RPBE gives the (21-32) twin boundary of hexagonal close-packed Ru (remark: the same calculation in r2SCAN missed its lab check) a grain-boundary energy, γ_GB of 1.864 J/m^2.